DFT results

PdPt2Zn (P4/mmm, tetragonal) by r²SCAN -> shortest Pd–Pt bond length 2.75 Å, shortest Pt–Zn bond length 2.75 Å
C5H9Cl2N3 (P21/c, monoclinic) by r2SCAN+rVV10 shifted to the HSE06 gap -> real part of the refractive index at 589 nm with the electric field 31° off the a axis 1.62, index of refraction along b at a wavelength of 589 nm 1.89, refractive index (589 nm, 58° from c) 1.91
PdCr2Te4 (Fd-3m, cubic) by r2SCAN+rVV10 -> Pd spin moment magnitude (with SOC) 0.16 μ_B, Cr spin moment magnitude (with SOC) 3.09 μ_B, spin contribution to the total magnetic moment with SOC 5.62 μB per formula unit
V5Mo (P-3m1) by r²SCAN -> σ_abs/V for a small spherical nanoparticle in water at λ = 400–700 nm 10 μm²/μm³, σ_abs/V for a small spherical nanoparticle in water at λ = 700–1350 nm 4.3 μm²/μm³
Sr2PdZn2 (C2/m) by r²SCAN -> C46 1.9 GPa
Mg3Si6As8 (P4332, cubic) by r²SCAN -> ∂Eg/∂p 3.2 meV/GPa, calculated dE_g/d ln V -0.16 eV, calculated volume deformation potential of the minimum direct band gap -0.09 eV, modulus of hydrostatic compression 50.6 GPa
Rb2LiGaF6 (R-3m, rhombohedral) by r²SCAN -> C11 83.7 GPa, C12 30.0 GPa, C13 24.0 GPa, C33 98.1 GPa, C44 22.5 GPa, C14 2.8 GPa
La2ScRh4Ge3 (P-4m2, tetragonal) by r²SCAN -> C11 184 GPa, C12 105 GPa, C13 104 GPa, C33 176 GPa, C44 37.3 GPa, C66 60.3 GPa